First-principles data

hydroxylated low-cristobalite SiO2(101) with 4.9 non-geminal silanols per nm², etch step (*NH)(*O)2SiF + HF(g) + H2O(g) → (*O)2SiF2···*NH2 + H2O(g) (HF adding across the Si-N back bond, with H2O as the proton's relay; NH in place of one of the site's O neighbours), in-plane supercell area: 1.63 nm2 by ωB97M-V//r2SCAN+rVV10 with a CCSD(T) cluster correction (remark: not checked against measurements) -> co-adsorption energy of both molecules before reaction (negative if bound) -1.04 eV, reaction energy (from the separated reactants to the separated products) -0.43 eV, reaction energy (from the separated reactants to the adsorbed products, before desorption) -0.88 eV, desorption energy of the gaseous product 0.46 eV